triclinic NiCr2Ti3P6O24 [P1]
functional: r2SCAN+U
volume: 12.2 Å³ per atom

trigonal Cu2LuKSb2 [P-3m1]
functional: r2SCAN+rVV10
nearest neighbours (Cu–Sb): 2.56 Å
nearest neighbours (Lu–Cu): 2.96 Å
nearest neighbours (K–Sb): 3.57 Å

orthorhombic CuRhNiSc [Pmmm]
functional: r2SCAN meta-GGA
field gradient Vzz (Sc): 0.98 ×10²¹ V/m²
field gradient's asymmetry (Sc): 0.09
quadrupole coupling size (Sc): 5.20 MHz
highest NQR line (Sc): 1.11 MHz
field gradient Vzz (Ni): -2.40 ×10²¹ V/m²
field gradient's asymmetry (Ni): 0.14

monoclinic Au8Ge3Bi3 [C2/m]
functional: r2SCAN meta-GGA
states at Fermi level with spin-orbit coupling: 0.41 per eV per atom